First-principles data

* (101) CdIn2Se4 surface (I-42m, tetragonal), t_film = 5.3 Å: HSE06@PBE computed direct gap Eg,dir 2.149 eV [measured: bulk CdIn2Se4 (β): smallest direct gap = 1.49 eV (300 K, absorption)]
* In, film with its surfaces parallel to the (111) planes, approx. thickness 10 Å, Pb instead of the outermost In: PBEsol+D3 work function φ 3.64 eV